DFT results

Formula	Space group	Theory	Density of states within about 0.2 eV of the Fermi level [states/eV per atom]
HfV3Ga2C2	P3m1	vdW-DF-cx	0.524